formula	symmetry	case	theory	result
Ta₃Ti₃N₄	P4mm	-	v2-sregTM	electronic DOS in a window of about ±0.2 eV centered on the Fermi energy 0.481 states/eV per atom
Hf₂Pd₃Ag	P4mm	+1% uniaxial deformation along [001], cell otherwise fixed	r2SCAN	electronic DOS in a window of about ±0.2 eV centered on the Fermi energy 0.344 states/eV per atom; strain-induced change in total energy 1.410 meV/atom; uniaxial normal stress (compression negative) 2.458 GPa
CaPtZnAl₂	I4mm	-	WC	electronic DOS in a window of about ±0.2 eV centered on the Fermi energy 0.492 states/eV per atom
InSnSb	F-43m	at the lattice parameters of InSnBi	r2SCAN	electronic DOS in a window of about ±0.2 eV centered on the Fermi energy 0.403 states/eV per atom; avg. Fermi velocity v_F 6.241 10⁵ m/s